At the BEEF-vdW level, the (110) surface of MnCu2Ga (Fm-3m) (6.2 Å film) shows a vacuum work function of 4.7 eV. At the r²SCAN level, monoclinic ordered Mg₀.₅Hg₀.₅Te₀.₅Se₀.₅ (No. 6) shows a density of 5.758 g/cm3, a mean distance to the closest neighbouring atom of 2.669 Å, a cell parameter a of 6.264 Å, a lattice parameter b of 4.475 Å, a unit cell dimension c of 8.879 Å and a cell angle beta (conventional cell) of 90.14 degrees. According to r2SCAN+rVV10, a neutral Ta vacancy in tetragonal As2 Ni7 Ta1 (No. 139) (50 atoms per supercell, pure elements as reference) has a ΔEf of 2.1 eV. At the vdW-DF3-opt2 level, a neutral S-on-Se antisite defect (next to 5 Pb and 1 Sn) in monoclinic Pb5 S4 Se2 Sn1 (No. 6) (24 atoms per supercell) shows a calculated width of the largest electronic gap close to EF of 0.336 eV and a calculated ε(lowest unoccupied) − ε(highest occupied) of 0.336 eV. At the GGA-PBEsol level, Ba-site Y (9-fold site) in tetragonal Ba3 Hf2 O7 (No. 139) (1-in-6 replacement) (remark: doubtful) shows a net μ_spin per cell of 0.326 Bohr magnetons and a largest atomic spin magnetic moment of 0.077 Bohr magnetons. At the r²SCAN level, the (100) surface of tetragonal Ir2 La1 Sc1 Ti1 (No. 119) (t_film = 8.5 Å) shows a γ_surf of 1.4 J/m2. At the v2-sregTM level, HgBi2 (P-3m1) (remark: doubtful) shows a ⟨vF⟩ of 6.638 10⁵ m/s. According to r2SCAN+rVV10, a neutral Nb vacancy in monoclinic Hf1 Nb1 Se1 Te3 (No. 6) (24 atoms per supercell) has an average DOS within approximately ±0.4 eV of the Fermi level of 0.441 states/eV per atom. According to mBEEF, Ag substituting for Pt in Hf6PtGe2 (P31m) (1 in 6) (remark: doubtful: it includes the strain energy of another functional's geometry) has a substitution energy of 3.0 eV. At the GGA-PBEsol level, vanadium-site Co (site 1 of 3) in monoclinic S8 V5 (No. 12) (1-in-10 replacement) (remark: doubtful: the moment doesn't fit the electron count, so bands are partly filled on this k-mesh) shows an average DOS within approximately ±0.4 eV of the Fermi level of 0.699 states/eV per atom, a DOS spin polarization near EF of 11.60 %, a net μ_spin per cell of 2.449 Bohr magnetons and a largest atomic spin magnetic moment of 1.291 Bohr magnetons. According to PET-OMat-S (machine-learned potential), orthorhombic In2 Ni1 (No. 70) has a volume of 19 A^3/atom. According to GGA-PBEsol, Sb-site Ge (next to 3 Pt) in hexagonal Ba2 Cu1 Pt1 Sb2 (No. 187) (1-in-8 replacement) has an average DOS within approximately ±0.4 eV of the Fermi level of 0.387 states/eV per atom. According to r²SCAN, tetragonal Co1 Ni1 Pd1 Pt2 (No. 99) has an average DOS within approximately ±0.4 eV of the Fermi level of 0.964 states/eV per atom, a DOS spin polarization near EF of -56.23 % and a largest atomic spin magnetic moment of 2.148 Bohr magnetons. At the DFT-LDA level, Y-site Ti in rhombohedral Cl6 In2 K1 Y1 (No. 146) (1-in-4 replacement) (remark: doubtful: it includes the strain energy of another functional's geometry) shows a substitution energy of 3.0 eV. According to DFT-LDA, the (110) surface of orthorhombic Ag1 S1 Sc1 Se2 Sr1 (No. 63) (t_film = 11.5 Å) has a calculated minimum direct band gap of 1.394 eV. At the HSE level, a neutral Rh vacancy (site 2 of 3) in Y4Rh3Pd (P4/mmm) (32-atom cell, from the pure elements) (remark: doubtful: it includes the strain energy of another functional's geometry) shows a ΔEf of 2.2 eV. At the HSE level, a neutral N vacancy in tetragonal La2 Mn1 N1 Zn1 (No. 123) (30 atoms per supercell) shows an average DOS within approximately ±0.4 eV of the Fermi level of 0.500 states/eV per atom, a net μ_spin per cell of 0.001 Bohr magnetons and a largest atomic spin magnetic moment of 3.818 Bohr magnetons. According to r²SCAN, a neutral La vacancy (next to 1 Ag and 1 O) in tetragonal Ag2 La4 O1 (No. 139) (35 atoms per supercell) has a mean outward relaxation of the nearest neighbours around the defect of 0.040 Å and a largest host-atom relaxation distance of 0.247 Å. According to BLYP, tetragonal SiS₂ (No. 122) has a calculated width of the largest electronic gap close to EF of 3.303 eV and a calculated ε(lowest unoccupied) − ε(highest occupied) of 3.303 eV. At the r2SCAN+rVV10 level, the (110) surface of monoclinic Ba1 Cr1 O4 Sr1 (No. 11) (t_film = 8.0 Å) shows a γ_surf of 0.8 J/m2. According to HSE, the (112̄0) surface of rhombohedral Ba1 Pt3 (No. 166) (t_film = 9.1 Å) has a calculated electronic band gap of 0.0 eV. According to HSE, N-site O (next to 1 Hf and 5 Ti) in orthorhombic ordered Hf₀.₂₅Zr₀.₅Ti₁.₂₅N (No. 25) (1-in-12 replacement) has an average DOS within approximately ±0.4 eV of the Fermi level of 0.366 states/eV per atom. At the r²SCAN level, rhombohedral Ga1 Mg3 (No. 166) shows a volume of 20 A^3/atom. At the MS-PBEl level, Mn substituting for Fe (next to 4 Co, 4 Fe and 4 Ni) in Fe5CoPd2Ni2 (P4/mmm) (20% Mn) shows an average DOS within approximately ±0.4 eV of the Fermi level of 0.655 states/eV per atom, a DOS spin polarization near EF of -53.22 %, a net μ_spin per cell of 19.58 Bohr magnetons and a largest atomic spin magnetic moment of 3.465 Bohr magnetons.